beta-Si3N4, germanium-on-nitrogen substitution, N site, CN = 3 (Si), d_avg = 1.73 Å, M = 1 μB (q = 0), 0 μB (q = -1), metastable at q = -1 / DFT-HSE06 (remark: one charge is never the lowest (negative U); such values missed their lab check) / emission FWHM at 0 K for electron capture in charge state 0 0.59 eV / free-to-bound emission linewidth at 0 K (hole capture in charge state -1) 0.59 eV
Si, selenium on a lattice site adjacent to arsenic on a lattice site, total magnetic moment 0 μB for q = +1 and 1 μB for q = 0 / DFT-r2SCAN (remark: depends on the cell's size; such values missed their lab check) / emission FWHM at 0 K for electron capture in charge state +1 0.06 eV / free-to-bound emission linewidth at 0 K (hole capture in charge state 0) 0.06 eV